We ran LDA on YSc2N3 in Immm, no. 71 (remark: without LO-TO splitting) and found that its highest-frequency Γ mode without LO–TO splitting is 562 cm-1.
We ran PBE on a sheet of Ga2SeS (remark: without LO-TO splitting) and found that its highest-frequency Γ mode without LO–TO splitting is 333 cm-1.
When Na2Li2AsBr in R3m, no. 160 is calculated with PET-MAD-S 1.6 (machine-learned potential) (remark: without LO-TO splitting), the highest-frequency Γ mode without LO–TO splitting is 425 cm-1.
When CdGa5P4 in R3m, no. 160 is calculated with GFN1-xTB (tight binding) (remark: without LO-TO splitting), the highest-frequency Γ mode without LO–TO splitting is 312 cm-1.
We ran PBE on HgZnS2 in P3m1 (remark: without LO-TO splitting) and found that its highest-frequency Γ mode without LO–TO splitting is 308 cm-1.
When half-Heusler YPtBi (+0.8% uniaxial strain along [001]) is calculated with MACE-MPA-0+D3(BJ) (machine-learned potential) (remark: without LO-TO splitting), the highest-frequency Γ mode without LO–TO splitting is 157 cm-1.
We ran GFN1-xTB (tight binding) on In2PAs in P-4m2, no. 115 (remark: without LO-TO splitting) and found that its highest-frequency Γ mode without LO–TO splitting is 327 cm-1.
When LaAgO2 in R-3m, no. 166 (+2% uniaxial strain along [0001]) is calculated with PBEsol (remark: without LO-TO splitting), the highest-frequency Γ mode without LO–TO splitting is 562 cm-1.
When scheelite-type KO4I is calculated with PBE (remark: without LO-TO splitting), the highest-frequency Γ mode without LO–TO splitting is 809 cm-1.
We ran PET-OMat-S (machine-learned potential) on TaNbC2 in P4/mmm, no. 123 (remark: without LO-TO splitting) and found that its highest-frequency Γ mode without LO–TO splitting is 573 cm-1.
When Mg3Na2P2S in P4/mmm, no. 123 (-0.8% biaxial strain in the (001) plane) is calculated with PBEsol (remark: without LO-TO splitting), the highest-frequency Γ mode without LO–TO splitting is 395 cm-1.
When a sheet of SnGeO4 is calculated with PET-MAD-S 1.6 (machine-learned potential) (remark: without LO-TO splitting), the highest-frequency Γ mode without LO–TO splitting is 633 cm-1.